Simulation summary

VMg₂Br₆ in P3̄1m | MACE-MPA-0+D3(BJ) (machine-learned potential) | shear modulus (Hill average) 25.33 GPa | Young's modulus (Hill average) 63.46 GPa | elastic constant C11 73.35 GPa | elastic constant C12 26.98 GPa | elastic constant C13 27.73 GPa | elastic constant C33 73.55 GPa
Zn₄Cd₄S₆TeSe in Fmm2 | PET-OMat-S (machine-learned potential) | shear modulus (Hill average) 22.21 GPa | Young's modulus (Hill average) 58.73 GPa | highest zone-centre vibration of the computed cell 291.6 cm⁻¹ | energy of mixing from Cd2Zn2S3Se and Cd2Zn2S3Te in the Pmm2 structure 0.985 meV/atom